First-principles data

Calculations on Sb_Ga at the (110) APB in GaSb (space group No. 216) (charge state 0, relative to its bulk site) with PBEsol on rescaled r²SCAN geometries (VASP) (remark: not checked against measurements; the reference site may not be converged) yield a site energy at 1.0 Å from the fault center with 1 Ga and 3 Sb neighbors of -0.157 eV and an E_site at d = 3.3 Å from the fault center (next to 4 Sb) of -0.072 eV.
Calculations on the reaction cyclo[C(CH(CH3)2)CHCHC(CH3)(O)CHCH]* → cymene* + O* on Ru(10-11) (cymene: p-cymene) with optB88-vdW//rev-vdW-DF2 (remark: not checked against measurements) yield a reaction energy with each species adsorbed separately of -1.16 eV.